| formula | symmetry | functional | mean interband ε2 from 800 to 2500 nm |
|---|---|---|---|
| Ba2MgAl3Ge4 | P-4m2 | r2SCAN meta-GGA | 13 |